Calculated properties

r2SCAN+rVV10 run on Sn-doped monoclinic HfO2 (P21/c) with 6.25% of cation sites substituted, zero stress, one Hf30Sn2O64 special quasirandom structure (SQS) finished: mean Born effective charge of Sn = 4.54 e, mean Born effective charge of Hf = 5.13 e, mean Born effective charge of O = -2.55 e
r2SCAN+rVV10 run on Sn-doped t-HfO2 (P42/nmc, 6.25% Sn on cation sites), coherent with the (111) plane of the polar phase at 0% biaxial strain, in its own most stable orientation, one SQS supercell (Hf30Sn2O64) (remark: the tetragonal cell is distorted, and is tetragonal only on average) finished: mean Born effective charge of Sn = 4.36 e, mean Born effective charge of Hf = 5.22 e, mean Born effective charge of O = -2.58 e